First-principles data

Within DFT-r2SCAN, a Ga atom (bonded to 4 O; 3.46 Å from the defect) at an O vacancy holding one H (charge -1; as H on metal; the missing O was bonded to 2 In and 1 Ga; nearest metals Ga at 1.6 Å, In at 2.1 Å, In at 2.7 Å, Ga at 3.5 Å and Ga at 3.6 Å) in InGaZnO4 (amorphous, quench rate = 270 K/ps) (remark: such values missed their lab check; a learned potential made the glass; it may ionize in a larger cell; metals trap two of the electrons, and in HSE06 such forms are almost never as stable as charge +1) is found to have a ⁷¹Ga quadrupole coupling constant (C_Q) of 13.0 MHz and an EFG tensor asymmetry of 0.24.